DFT results

| Crystal | Symmetry | Case | Method | Remark | Result |
|---|---|---|---|---|---|
| V2AlC MAX phase | P63/mmc | - | DFT-LDA | - | density of electronic states g(E) within roughly 0.4 eV on either side of the Fermi level 0.546 states/eV per atom |
| La4Zn8In3Ga | Fmm2 | - | SevenNet-0 (machine-learned potential) | - | bulk modulus K 54 GPa |
| SnHfS4 | Imma, no. 74 | - | r²SCAN | - | volume per atom 23.5 Å^3/atom |
| neptunium monotelluride | Fm-3m, no. 225 | (110) surface, 4.3-Å-thick slab | HSE | doubtful: it includes the strain energy of another functional's geometry | surface formation energy 0.16 J m-2 |
| OsOCl2 | Immm, no. 71 | two-dimensional crystal, 1-layer | r2SCAN+D3(BJ) | - | average nearest-neighbor distance 2.117 Å; vertical distance between the top and bottom atoms 3.185 Å; cell parameter a 3.569 Å; unit-cell edge length b 3.686 Å |
| CrCs3F6 | Fm-3m, no. 225 | - | r²SCAN | - | maximum local spin moment 2.552 μB |
| LaBa8 | I4/mmm, no. 139 | neutral missing Ba atom (next to 10 Ba and 2 La), 27-atom supercell, La-rich conditions | HSE | doubtful: it includes the strain energy of another functional's geometry | E_form 0.86 eV |
| HfNiGe | Pnma | (010) surface, 9.6 Å film | r²SCAN | - | average nearest-neighbor distance 2.452 Å; separation of the film's two opposite outermost atomic planes 8.140 Å; shortest interatomic distance 2.341 Å |